Simulation summary

We ran DFT (PBE) on D023 ZrAl3 [I4/mmm] (at 4 GPa) and found that its electronic density of states near the Fermi level (within about 0.2 eV) is 0.261 states/eV per atom.
We ran r2SCAN meta-GGA on Zr3Ni3Sb4 [I-43d] (at 5 GPa) and found that its lowest ω_opt(Γ) (< 0 if imaginary) is 96.84 cm^-1.
When V₆CN₅ [P2/m, #10] is calculated with PET-MAD-S 1.6 (machine-learned potential), the bulk modulus B_0 is 276 GPa.
We ran DFT (PBE) on a nanosheet of ordered Hf₀.₅Ti₀.₅Se₂ (biaxially strained in plane by +0.75%) and found that its elastic strain energy is 0.715 meV atom⁻¹ and its mean normal membrane stress (tension positive) is 0.545 N/m.